Simulation summary

MoSSe, 2D sheet, uniaxially strained in-plane by -0.75%, normal to a shortest lattice vector | MACE-MPA-0 (machine-learned potential) | energy relative to the unstrained cell 0.720 meV/atom | uniaxial stress, positive in tension -1.008 N/m
Zn6MoWN8 (Pm), +0.5% biaxial strain in the (010) plane | MACE-MPA-0 (machine-learned potential) | energy relative to the unstrained cell 0.442 meV/atom | mean in-plane stress, positive in tension 1.122 GPa
yttrium monoxide (YO) (F-43m), (110)-plane biaxial strain: +2% | CHGNet 0.3.0 (machine-learned potential) | energy relative to the unstrained cell 2.792 meV/atom | mean in-plane stress, positive in tension 1.228 GPa
triphylite (lithium iron phosphate), +1% biaxial (001) strain at constant perpendicular cell length | PET-OMat-S (machine-learned potential) | energy relative to the unstrained cell 1.386 meV/atom | mean in-plane stress, positive in tension 2.027 GPa
Zr5CuPb3 (P6_3/mcm), (0001)-plane biaxial strain: +0.5% | MACE-MPA-0 (machine-learned potential) | energy relative to the unstrained cell 0.874 meV/atom | mean in-plane stress, positive in tension 1.256 GPa
CdI2-type tin diselenide, +3% biaxial (0001) strain at constant perpendicular cell length | PBE+D3(BJ) | energy relative to the unstrained cell 17.36 meV/atom | mean in-plane stress, positive in tension 3.415 GPa
TaNbO5 (Pm), -2.25% strain applied along the [100] axis | PBE | energy relative to the unstrained cell 5.317 meV/atom | uniaxial stress, positive in tension -5.167 GPa
Si4C (Cm), (0001)-plane biaxial strain: +1% | PET-OMAD-S (machine-learned potential) | energy relative to the unstrained cell 1.907 meV/atom | mean in-plane stress, positive in tension 1.903 GPa